Calculated properties

CaZn2Sb2 (P-3m1, no. 164), (10-11) facet, d_slab = 13.8 Å; optB86b-vdW; IP: 4.11 eV
SiGe (P63/mmc, no. 194), (0001) facet, 19.3 Å film with H-terminated surfaces; optB88-vdW; IP: 4.74 eV
Hg5SSe4 (R3m, no. 160), (11-20) facet, d_slab = 8.6 Å; DFT (r2SCAN); IP: 5.53 eV
MoSeTe (P63mc, no. 186), 2D sheet, 3L; DFT (r2SCAN) (remark: doubtful); IP: 5.72 eV